Simulation summary

With r²SCAN, we obtain for Be2(BO3)I (space group R-3c) a Bader volume averaged over Be sites of 1.6 Å³, a Bader volume averaged over B sites of 1.6 Å³, a Bader volume averaged over O sites of 15.4 Å³ and a Bader volume averaged over I sites of 51.2 Å³.

Calculations on Sc4MgC2Te (space group P-6m2) with r²SCAN yield an interband ε2 at 0.5 eV of 48, an interband ε2 at 0.75 eV of 50, an interband ε2 at 1 eV of 28, an interband ε2 at 1.25 eV of 11, an interband ε2 at 1.5 eV of 5.7 and an interband ε2 at 2 eV of 10.

With r²SCAN, we obtain for rhombohedral Ca2AgOsO6 (space group R3) a D(EF) with spin-orbit interaction of 0.36 per eV per atom.

Calculations on Sc2WFe5B2 (space group P4/mbm) with r²SCAN yield a Fermi-level density of states of 0.81 per eV per atom.

With HSE, we obtain for cubic Cs2PdI6 (space group Fm-3m) a calculated minimum direct energy gap of 0.56 eV, a calculated band gap with SOC of 0.40 eV and a calculated spin-orbit-corrected direct band-gap energy of 0.64 eV.

With r²SCAN, we obtain for CrNi5Sb (space group P4/mmm) a ħω_p of 3.24 eV, an rms electron group velocity at EF of 3.22 ×10⁵ m/s, a figure of merit ρ0λ of 17.5 ×10⁻¹⁶ Ω m², a lowest free-carrier plasma energy of 2.93 eV, a largest intraband plasma frequency of 3.38 eV and a ρ × λ (best axis) of 16.2 ×10⁻¹⁶ Ω m².

Calculations on cubic Ti3SnO (space group Pm-3m) with r²SCAN yield a cell volume per atom of 15 Å³ per atom.

Calculations on orthorhombic Zn2NCl (space group Pna21) with r²SCAN yield an electron effective mass m* of 0.29 m0.

Calculations on monoclinic AuS (space group C2/m) with r2SCAN+rVV10 yield a hole effective mass mh* at 3° from [100] of 0.35 m0, a hole effective mass along b of 0.44 m0 and a hole effective mass at 3 degrees from the direction perpendicular to the ab plane of 1.8 m0.

Calculations on Li2TbSbS4 (space group P2/m) with r²SCAN yield an E(VB) − E(VB−1) of 1.51 eV.

With r²SCAN, we obtain for CaPtGa (space group Pnma) a lightness (L*) of 78, a color coordinate a* of -7, a b* of 12 and a metric chroma C*ab of 14.

With r²SCAN, we obtain for hexagonal EuReH9 (space group P63/mmc) an effective valence band density of states (300 K) of 7.4e+20 per cm³ and a valence-band separation Ev1 − Ev2 within the VBM spin channel of 0.00 eV.

Calculations on monoclinic Pb3(IO3)2Cl4 (space group C2/c) with r²SCAN yield an electron density-of-states effective mass of 2.1 m0, a CB effective density of states at room temperature of 7.6e+19 per cm³, an energy separation to the next conduction band of 0.14 eV, a hole effective mass mh* of 3.1 m0, a density-of-states mass md* for holes of 4.5 m0 and an effective valence band density of states (300 K) of 2.4e+20 per cm³.

Calculations on V4GaAl3 (space group C2/m) with r²SCAN yield a rigidity modulus of 77.6 GPa, a modulus of elasticity of 189 GPa, a Poisson's ratio of 0.22, a density ρ of 5.10 g/cm^3, an incompressibility K of 109 GPa and an A^U of 1.9.

Calculations on monoclinic Li3(TeO3)(OH) (space group P21/m) with r2SCAN+rVV10 yield an oxygen 2p occupation number per atom of 5.2 and an oxygen 2p band centre (filled states only, valence band top at zero) of -2.13 eV.

Calculations on V2PdPt9 (space group P4/mmm) with r²SCAN yield a rigidity modulus of 97.2 GPa, a modulus of elasticity of 258 GPa, a Poisson's ratio of 0.33, a density ρ of 18.3 g/cm^3, an incompressibility K of 251 GPa and an A^U of 0.23.